With DFT (PBEsol), we obtain for a (110)-oriented surface of TaNbCrRu intermetallic (space group P4mm, tetragonal) (6.6 Å film) a density of states within about 0.2 eV of the Fermi level of 1.016 states/eV per atom, a spin polarisation near the Fermi level of -24.84 % and a largest spin moment on one atom of 1.395 μB.
With DFT (PBEsol), we obtain for a neutral nickel vacancy (VNi) (4-fold site) in Y2Ni3IrGe4 (yttrium nickel iridium germanide) (space group P-4m2, tetragonal) (30-atom cell) a density of states within about 0.4 eV of the Fermi level of 0.479 states/eV per atom.
Calculations on RbBaRhF6 (rubidium barium rhodium fluoride) (space group F-43m, cubic) with SOGGA11 yield a mean electronic relative permittivity of 2.105, a long-wavelength refractive index (mean over directions) of 1.451 and a birefringence (extraordinary less ordinary index) of 0.000.
With DFT (PBEsol), we obtain for a (11-20)-oriented surface of V3Mo2 intermetallic (space group R-3m, rhombohedral) (8.5 Å film) a density of states within about 0.2 eV of the Fermi level of 1.102 states/eV per atom.
With r2SCAN+SOC, we obtain for Mg6La2Ge3 (space group P-62m) (remark: doubtful: it includes the strain energy of another functional's geometry) an energy of formation of -0.49 eV per atom.
Calculations on silver replacing ruthenium (AgRu) in RuRh4Al5 intermetallic (space group P4/mmm, tetragonal) (1 in 4) with DFT (r2SCAN) yield a density of states within about 0.4 eV of the Fermi level of 0.240 states/eV per atom.
With hybrid DFT (HSE06), we obtain for chromium replacing gallium (CrGa) in rock-salt GaN (space group Fm-3m, cubic) (1 in 27) a lattice constant a of 4.208 Å, a mean distance from the doped site to its 6 nearest neighbours of 2.101 Å and a change in volume per atom of -0.097 %.
With DFT (PBEsol), we obtain for Zr substituting for Sc (site 2 of 3) in Sc5Si6 (space group P2/m) (1 in 20) a density of states within about 0.4 eV of the Fermi level of 0.437 states/eV per atom.
Calculations on the (010) surface of Ca2AlGeAs (space group P21/m) (8.5 Å film) with DFT (PBEsol) yield an ionization potential of 3.61 eV.
With TM, we obtain for Ru3CoNi2 (space group Cm) (remark: doubtful: it includes the strain energy of another functional's geometry) an energy of formation of 0.12 eV per atom.
Calculations on a neutral hafnium-on-zirconium antisite defect (HfZr) (site 2 of 3) in HfZr3NbN5 (hafnium zirconium niobium nitride) (space group I4mm, tetragonal) (50-atom cell, from the pure elements) with DFT (r2SCAN) yield a defect formation energy of 0.04 eV.
Calculations on a neutral palladium vacancy (VPd) in Ca2Pt3PdAl4 intermetallic (space group P-4m2, tetragonal) (40-atom cell, from the pure elements) with PET-OMat-S (machine-learned potential) yield a defect formation energy of 1.38 eV.